DFT results

* AlSiCN [P3m1, #156]: r²SCAN G 161 GPa, Young's modulus (Y) 387 GPa
* Ga7Ge9Te8 [R3m, #160]: optB86b-vdW net magnetic moment μ 0.00 μ_B/atom
* Ga2Nb3 [P4/mbm, #127]: r²SCAN formation energy from the elements -0.45 eV per atom
* 2H-SiC [P63mc]: an optimally tuned hybrid computed band-gap energy 3.48 eV; vs measured: band gap 3.2 eV (2H)
* Sc4Pt3PdO14 [R-3m, #166]: r²SCAN net magnetic moment μ 0.00 μ_B/atom
* Au4Ti4C3 [R-3m, #166]: r²SCAN G 81 GPa, Young's modulus (Y) 210 GPa
* 2H-GeC: r2SCAN+rVV10 G 164 GPa, Young's modulus (Y) 384 GPa
* NiSnSi2O6 [C2/c]: r2SCAN+U average volume per atom 11.6 Å^3/atom
* La3Si6N11 [P4bm, #100]: HSE06 computed band-gap energy 4.35 eV
* C49 HfSi2 [Cmcm]: r²SCAN G 102 GPa, Young's modulus (Y) 244 GPa
* Ti3BN [P21/m], (21-1) surface: r²SCAN work function Φ 3.93 eV
* calcite-type GaBO3 [R-3c], (10-14) surface: r²SCAN E_vac − E_VBM 7.77 eV
* (0001)-oriented Au2LaCsAs2 surface [P6_3/mmc, #194], alternative termination: r²SCAN (remark: may be polar) surface formation energy 0.67 J m-2
* RhCaGe3 [Pm-3n, #223]: PBEsol bulk modulus K 101 GPa
* Nd10SiO40As9 [I-4, #82]: HSE06 (remark: 4f levels left out) computed band-gap energy 0.73 eV
* Mn8Ca7Si17O48 [P1, #1]: r2SCAN+U E_hull (compound itself excluded from the hull) 70 meV per atom
* HfPo2O6 [P42/mnm]: r²SCAN crystallographic density D_x 8.79 g cm⁻³, E_hull (compound itself excluded from the hull) 82 meV per atom, cohesive energy (E_coh) 4.99 eV per atom
* In18TlSb5S36 [Pm, #6]: HSEsol computed band-gap energy 1.98 eV
* VGeSi [P3_212, #153]: r²SCAN average volume per atom 13.5 Å^3/atom
* TaZr7Hf4N12 [C2/m, #12]: r²SCAN average volume per atom 11.8 Å^3/atom
* Ti4Ba4Ge5O22 [C2/m, #12]: HSE06 average volume per atom 13.3 Å^3/atom
* (111)-oriented Ni7Si surface [Fm-3m, #225]: r²SCAN surface formation energy 2.04 J m-2
* InAs [Pbam, #55]: HSE06 computed band-gap energy 0.43 eV; vs measured: InAs (zinc blende, F-43m): band gap 0.36 eV
* (010)-oriented NbTaTi3C4N surface [Cm, #8]: r²SCAN surface formation energy 1.69 J m-2
* Ba2BiO4 [I4/mmm], neutral O vacancy: r²SCAN net moment change per monovacancy (ΔM_vac) 0.00 μ_B
* Bi14Zr21CsN14 [R-3, #148]: r²SCAN net magnetic moment μ 0.00 μ_B/atom
* LuCaSi2 [P2_1/m, #11]: r²SCAN average volume per atom 21.5 Å^3/atom
* (001)-oriented GaBiF8 surface [C2/m, #12]: band alignment in G0W0 (on r2SCAN's bands) G₀W₀ ionisation potential (IP) 13.21 eV, E_vac − E_CBM (G0W0, most stable face) 6.31 eV
* WAs2O7 [P1, #1]: r2SCAN+U G 39 GPa, Young's modulus (Y) 101 GPa
* Al16As7P9 [P2/m, #10]: r²SCAN crystallographic density D_x 2.96 g cm⁻³, cohesive energy (E_coh) 4.02 eV per atom
* Pd2Ir3Mn2 [I4/mmm, #139]: r²SCAN maximum on-site magnetic moment 3.87 μ_B, magnetisation μ_0M 0.00 T, abs(P(E_F)) 0.00 %, E(lowest non-FM order) − E(FM) -203 meV per magnetic atom
* FeB2 [Pmmn, #59]: r²SCAN G 170 GPa, Young's modulus (Y) 424 GPa